DFT results

fully CH$_3$-passivated Si(111) (one group on each first-layer atom), band of the antisymmetric deformation of CH3 bonded to Si (18 modes per cell), 1.2 nm² cell | PBEsol | intensity-weighted band centre (harmonic) 1375 cm-1
β-Ga$_2$O$_3$, substitutional zinc on the gallium site, charge 0, spin 1/2, on the Ga site with 4 O at a mean 1.84 Å, about Cs symmetry, nucleus: Ga with 6 O at 1.92 to 2.08 Å, 2.05 Å from the atom with the most spin, mean of 2 alike | PBEsol on HSE06 geometries | nuclear quadrupole coupling constant (NQCC) of gallium-69 10.8 MHz | site spin magnetisation (Voronoi-cell integration) -0.005 electrons
gas-phase dissociative electron attachment e⁻ + ZnMe(OH) → ZnMe⁻ + OH | B2GP-PLYP-D3(BJ)//ωB97X-D3(BJ) (remark: not checked against measurements) | 0 K thermochemical threshold energy 3.59 eV
tetragonal P42/nmc ZrO$_2$ co-doped with Sc on 3.12% of cation sites and F on 1.56% of anion sites, stress-free, one quasi-random Zr31ScO63F cell | HSE06 on r2SCAN+rVV10 geometries (remark: not checked against measurements) | theoretical band gap E$_g$ (counting any defect levels) 5.69 eV
gas-phase dissociative electron attachment e⁻ + Hf(tBu)(OMe)3 → Hf(OMe)3⁻ + tBu | r2SCAN-D4//ωB97X-D3(BJ) (remark: not checked against measurements) | 0 K thermochemical threshold energy 2.39 eV
ZB Al$_{0.67}$Sc$_{0.33}$N:Ca,O (4.17% of cations replaced by Ca, 4.17% of anions by O), stress-free, one quasi-random Al30Sc16Ca2N46O2 cell | r2SCAN+rVV10 (remark: not checked against measurements) | relative energy with respect to the wurtzite phase 129.5 meV per formula unit
La-substituted Al$_{0.75}$Sc$_{0.25}$N in the rocksalt structure (La cation-site fraction 2.08%), stress-free, one quasi-random Al35Sc12LaN48 cell | HSE06 on r2SCAN+rVV10 geometries (remark: this method missed its lab check) | theoretical band gap E$_g$ (counting any defect levels) 2.56 eV
gaseous GaClI, name: chloroiodogallium | B2GP-PLYP-D3(BJ)//ωB97X-D3(BJ) (remark: not checked against measurements) | VIE 8.61 eV | adiabatic ionization energy 7.67 eV | adiabatic electron affinity E$_{ea}$ 3.06 eV
an extra La atom in amorphous LaAlO3, charge +3, mean over cells | DD-PBE0 on r2SCAN geometries (remark: not checked against measurements; a learned potential made the glass) | migration barrier over 10 Å from the lowest-energy site 4.21 eV
single S_Si defect 1.5 Å beneath the Si-terminated IrSi(011) surface, axes b < a < c, S relaxes off the site | RPBE on rescaled rev-vdW-DF2 geometries (remark: the same calculation in rev-vdW-DF2 missed its lab check on pure metals; reference state: a whole plane shifted sideways, so it may depend on the slab's size) | impurity segregation energy, E(this site) − E(same site type 4.5 Å deep) -0.47 eV
amorphous MoO$_3$ slab model of molybdenum native oxide with 4.1 OH/nm² compared to an amorphous SiO$_2$ slab with 4.1 OH/nm², initial uptake of bis(2,4-dimethylpentadienyl)ruthenium with no inhibitor, precursor at 10 Pa | transition-state theory on optB88-vdW//r2SCAN+rVV10 (no better than guessing on published processes) (remark: r2SCAN+rVV10 missed its lab check on sticking probabilities; first steps on ideal surfaces, not a film's selectivity; one patch of a glass that a learned potential made; the slab has a lower form; this approach missed its lab check on selectivity; uptake on SiO2 is rough; uptake on oxidised Mo is rough) | log10(rate on oxidised Mo / rate on SiO$_2$) at 250 °C -2.2 | log10(rate on oxidised Mo / rate on SiO$_2$) at 350 °C -2.8
the reaction N2H4* + O* → NH2NH* + OH* on Mo(321) | optB88-vdW//rev-vdW-DF2 (remark: the same calculation in rev-vdW-DF2 missed its lab check; the barrier may be too low, as DFT didn't follow the whole path) | E$_{act}$ vs. separately adsorbed reactants 0.42 eV
RuOF$_4$* + BH$_2$* → RuOF$_3$* + BH$_2$F* on Ru(0001) | rev-vdW-DF2 | Ru–F distance in the transition state, breaking bond 2.30 Å | F···B distance in the TS geometry (bond making) 2.14 Å | absolute value of the transition-state imaginary frequency, frozen slab 148 cm-1 | Bader charge on the adsorbate in the transition state (net) -1.56 e | zero-point energy contribution to the forward activation barrier -0.01 eV
gaseous Al(CH3)BrCl, 10 Pa in 100 Pa of N2 | unimolecular rate theory on ωB97M-V//PBE0-D3(BJ) (remark: this method missed its lab check on main-group rates) | log10(k$_{max}$ / s⁻¹) for total one-step unimolecular decomposition at 100 °C, with k$_{max}$ an upper bound -31.8 | log10(k$_{max}$ / s⁻¹) for total one-step unimolecular decomposition at 200 °C, with k$_{max}$ an upper bound -21.4 | log10(k$_{max}$ / s⁻¹) for total one-step unimolecular decomposition at 300 °C, with k$_{max}$ an upper bound -14.7 | log10(k$_{max}$ / s⁻¹) for total one-step unimolecular decomposition at 400 °C, with k$_{max}$ an upper bound -10.2 | minimum possible temperature for the overall single-step unimolecular decomposition rate to reach 0.01 s⁻¹ 745 °C
the aqueous cleavage of the Si-O bond of Si(OH)2-O in the ring Si(OH)2O(Si(OH)2O) (a cluster model of strained SiO2) by water (helped by H3PO4), 3 further explicit waters, etchant at 1 mol/L, associative path | ωB97M-V/C-PCM//B3LYP-D4 (remark: this method missed its lab check; the change with temperature is unreliable) | log10 of the pseudo-first-order Eyring rate constant per bond in s⁻¹ at 80 °C and 1 mol/L etchant 5.4 | log10 of the pseudo-first-order Eyring rate constant per bond in s⁻¹ at 160 °C and 1 mol/L etchant 4.5
the first transition state in the aqueous oxidation of the Si-Si bond of SiH-Si under the dimer of a nine-atom cage cut from Si(100) and capped with H (a cluster model of silicon) by H2O2, 3 further explicit waters, etchant at 1 mol/L, multistep oxidation; at this point: Si-O forms and 2 H transfers | ωB97M-V/SMD//B3LYP-D4 | Wiberg bond index of the Si–Si bond to the leaving group 0.92 | intrinsic atomic orbital (IAO) charge on the Si center -0.01 e | leaving Si atom charge (IAO) 0.48 e
a-Ta$_2$O$_5$ (4.7 OH/nm²), H2O adsorbed on a full inhibitor layer of acetic acid (bound by AcOH + OH* → C2H3O2* + H2O; 3.9 per nm²), 1.27 nm² cell | transition-state theory on optB88-vdW//r2SCAN+rVV10 (remark: r2SCAN+rVV10 missed its lab check on layers' densities and losses; includes a rearrangement of the surface; one patch of a glass that a learned potential made; the reference surface relaxed to a lower form; the slab has a lower form) | Arrhenius activation energy for molecular desorption (250 °C) 1.02 eV | log10 of the rate coefficient for molecular desorption in s⁻¹ at 150 °C 5.2 | log10 of the rate coefficient for molecular desorption in s⁻¹ at 250 °C 7.5 | log10 of the rate coefficient for molecular desorption in s⁻¹ at 350 °C 9.1 | log10 of the rate coefficient for molecular desorption in s⁻¹ at 450 °C 10.2
interstitial O$_2$ molecule in amorphous In-Ga-Zn oxide (In:Ga:Zn = 1:3:2), mean over sites beside voids, Fermi level at the conduction band minimum, against O2 gas | r2SCAN (remark: a learned potential made the glass; not checked against measurements, and a related check on crystals missed; without dispersion) | charged-state formation energy (q = 0) 0.62 eV | charged-state formation energy (q = -1) 0.11 eV | charged-state formation energy (q = -2) -0.38 eV
electron attachment to an isolated Sn(OH)$_3$ molecule with dissociation into neutral Sn(OH)$_2$ and the OH⁻ anion | ωB97M-V//ωB97X-D3(BJ) (remark: not checked against measurements) | 0 K thermochemical threshold energy 0.06 eV
Si$_{36}$O$_{75}$H$_6$ model of amorphous SiO$_2$ with a 1:6 OH-to-Si ratio, one NH3 molecule, at one cell's lowest site, centred 1.99 Å from the nearest atom of the undisturbed glass, closest contact N to H 1.57 Å, at rest | r2SCAN+rVV10 (remark: the glass is a bond-switching model) | maximum guest harmonic frequency in the frozen-host approximation 3570 cm-1 | 2nd highest harmonic frequency of the guest (host atoms fixed) 3540 cm-1 | rigid-host harmonic frequency ω of guest mode 3 (in descending order of frequency) 3430 cm-1 | 4th highest harmonic normal-mode frequency of the gas species with the glass network fixed 1640 cm-1 | 5th highest harmonic normal-mode frequency of the gas species with the glass network fixed 1630 cm-1 | 6th highest harmonic normal-mode frequency of the gas species with the glass network fixed 1160 cm-1
gas-phase ion-pair formation e⁻ + Te(vinyl)Cl → Te(vinyl)⁺ + Cl⁻ + e⁻ | ωB97M-V//ωB97X-D3(BJ) (remark: not checked against measurements) | 0 K thermochemical threshold energy 7.26 eV
CH$_3$Br bound to the Si-terminated (210) face of TiSi (unit cell with b < c < a) | rev-vdW-DF2 (remark: this method missed its lab check on binding energies) | Gibbs free energy change on adsorption (harmonic) at 200 °C and 10 Pa 0.32 eV | Gibbs free energy change on adsorption (harmonic) at 300 °C and 10 Pa 0.54 eV | Gibbs free energy change on adsorption (harmonic) at 400 °C and 10 Pa 0.75 eV
MoI$_3$ adsorbate on the Si termination of hexagonal MoSi$_2$(10-11) | detailed balance with unit sticking on rev-vdW-DF2 (remark: this method missed its lab check on binding energies; the surface itself rearranges; some starts fell apart, so it may be short-lived) | log10 k$_{des}$(200 °C) in s⁻¹ -27.7 | log10 k$_{des}$(300 °C) in s⁻¹ -19.6 | log10 k$_{des}$(400 °C) in s⁻¹ -14.0
amorphous InGaZnO4 with 6.9 OH per nm², Si atom (in C3H9Si; bonded to 3 C, and to O of the surface) of the adsorbed product of the step O-H* + SiMe3(NMe2) → O-SiMe3* + HNMe2, coverage 0.86 per nm² | HSE06 ΔSCF on r2SCAN+rVV10 geometries (remark: not checked against measurements; one small patch, and a learned potential made the glass; the surface is metastable, as it has a lower form; the product may have lower forms) | Si 2p3/2 CLS (reference: Si bonded to N and 3 C in SiMe3(NMe2) vapor) -0.65 eV
gaseous MoCl4(PMe3), name: tetrachloro(trimethylphosphine)molybdenum | ωB97M-V//ωB97X-D3(BJ) | 2S+1 (ground state) 3
GaF(H$_2$O)$_5$²⁺ (aq), octahedral, singlet | B3LYP-D4/C-PCM with 12 explicit outer waters | average gallium–fluorine bond length 1.899 Å | ⟨r(Ga–OH2)⟩ 2.002 Å | total number of HBs donated to the outer solvating waters 10 | number of hydrogen bonds accepted from outer-sphere water molecules 2
amorphous Pd$_{78}$Cu$_6$Si$_{16}$ with one Pd atom replaced by Pb, mean over sites | PBEsol on r2SCAN geometries (remark: not checked against measurements; a learned potential made the glass) | ΔE$_{sub}$, reference: bulk Pb, bulk Pd 0.52 eV
formation of Al(N(CH$_3$)$_2$)2F* and TiF$_3$* from Al(N(CH$_3$)$_2$)2* and TiF$_4$* on the Al termination of Al$_3$Ti(110) | harmonic transition-state theory on r2SCAN+rVV10//rev-vdW-DF2 (remark: the same calculation in rev-vdW-DF2 missed its lab check on barriers) | log10 of the forward rate constant in s⁻¹ at 200 °C, per site at unit coverages 6.5 | log10 of the forward rate constant in s⁻¹ at 300 °C, per site at unit coverages 7.6 | log10 of the forward rate constant in s⁻¹ at 400 °C, per site at unit coverages 8.4
MoH surface species on a Mo$_3$Si(110) slab with silicon termination | RPBE//rev-vdW-DF2 (remark: the same calculation in rev-vdW-DF2 missed its lab check) | ΔE$_f$ vs. Mo(s) and H$_2$(g) 0.80 eV
bare (-111) surface of monoclinic HfO$_2$, Xe atom (bonded to Hf of the surface) of reacted XeF2 (split into Xe (on Hf) and 2 × F (on Hf)), coverage 0.76 per nm² | r2SCAN ΔSCF on r2SCAN+rVV10 geometries (remark: not checked against measurements; other products may be lower) | shift in Xe 3d5/2 core ionisation energy relative to xenon attached to 2 F in XeF$_2$ gas -3.80 eV | initial-state contribution to the Xe 3d5/2 core-level shift relative to Xe bonded to 2 F in gas-phase XeF$_2$ -2.61 eV | Xe 3d5/2 final-state shift (screening part only) vs. Xe bonded to 2 F in XeF$_2$(g) -1.19 eV
β-Si3N4 [P63/m], interstitial O, charge +1, spin 1/2, about C1 symmetry, nucleus: N with 3 Si at 1.75 Å, 2.72 Å from the atom with the most spin | r2SCAN on HSE06 geometries (remark: in a test radical the isotropic part was over 25% off the all-electron value) | a$_{iso}$(¹⁴N) 8.52 MHz | ¹⁴N dipolar HFCC A$_{dip}$ (A∥ = A$_{iso}$ + 2A_dip) 4.32 MHz
gas-phase reaction HfH(OMe)3 → Hf(OMe)3 + H | ωB97M-V//PBE0-D3(BJ) (remark: not checked against measurements) | bond dissociation enthalpy at 298 K 339.3 kJ/mol | ΔG$_r$ at 298 K and 1 bar 295 kJ/mol | ΔG$_r$ at 500 K and 1 bar 264 kJ/mol | ΔG$_r$ at 700 K and 1 bar 233 kJ/mol